At the GGA-PBE level, the 4H-ZnS(10-10) surface (10.0 Å film) shows a calculated smallest direct gap of 1.915 eV. Experiment gives bulk ZnS (4H, P63mc) a band gap of 3.85 eV. At the HSE06@PBE level, the cubic InP(110) surface in F-43m (6.2 Å film) shows a calculated smallest direct gap of 1.750 eV. In the lab, bulk InP (F-43m) shows a band gap of 1.41 eV. At the GGA-PBE level, the monoclinic InGaAlBSb4(010) surface in Cm (4.3 Å film) shows a calculated smallest direct gap of 1.165 eV. At the MS2 level, rhombohedral Sn2GeSe6 in R-3 shows a calculated smallest direct gap of 0.716 eV. According to PBE0, the monoclinic YSc2N3(010) surface in C2/m (9.9 Å film) has a calculated smallest direct gap of 2.379 eV. At the GGA-PBEsol level, the (100) surface of Ga2NP in Pmn21 (3.5 Å film) shows a calculated smallest direct gap of 2.748 eV. According to HSE06@PBE, the (001) surface of RuSe2 in Pa-3 (11.9 Å film) has a calculated smallest direct gap of 1.190 eV. According to GGA-PBEsol, the rhombohedral SnSiGe2(11-20) surface in R3m (4.1 Å film, hydrogen-capped) has a calculated smallest direct gap of 1.950 eV. At the HSE06@PBE level, a two-dimensional crystal of orthorhombic Sb2Se3 (2 layers) shows a calculated smallest direct gap of 1.381 eV. Measurements on bulk Sb2Se3 (orthorhombic, Pnma) find a smallest direct gap of 1.17 eV (298 K). According to HSE, the trigonal PbSn2SSe2(10-10) surface in P-3m1 (14.5 Å film) has a calculated smallest direct gap of 0.553 eV. According to GGA-PBEsol, trigonal GaAlSb2 in P3m1 (remark: doubtful: the gap is so narrow that the bands may be crossed or inverted) has a calculated smallest direct gap of 0.055 eV. According to LDA, the scheelite-type PbWO4(001) surface in I4_1/a (11.9 Å film) has a calculated smallest direct gap of 2.923 eV. In the lab, bulk PbWO4 (scheelite, I41/a) shows a band gap of 3.9 eV.